monoclinic Ag4Ni (C2/m)
functional: HSE06
density of states within about 0.4 eV of the Fermi energy: 0.239 states/eV per atom